Calculated properties

[HSE06 ΔSCF on r2SCAN+rVV10 geometries] dried amorphous SiO2, with strained, exposed Si and 1.4 free OH per nm², C atom (in C4H8O; bonded to 3 H and C) of reacted butanal (inserted into a surface Si-O bond), coverage 0.69 per nm² (remark: its lab check passed, but had no case like this; one small patch, and a learned potential made the glass; the surface is metastable, as it has a lower form; other products may be lower): C 1s BE (vs. E_vac of the adsorbate-free surface, one-point calibration to experiment) = 290.27 eV
[PBEsol ΔSCF on r2SCAN+rVV10 geometries] hydroxylated m-HfO2(-111) with terminal and bridging OH coverages of 2.3 and 2.3 nm⁻², C atom (bonded to 3 F and C) of intact adsorbed CF3COOH, adsorbate coverage of 0.76 per nm² (remark: its lab check passed, but had no case like this; at best metastable, as a reacted form is lower; a bond of the surface opens): C 1s BE (vs. E_vac of the adsorbate-free surface, one-point calibration to experiment) = 296.66 eV